Computed values

When ordered BaTe0.5Se0.5 (space group P4/mmm) is calculated with DFT (r2SCAN), the mixing energy relative to BaTe and BaSe in the Pm-3m structure is 35.41 meV atom⁻¹.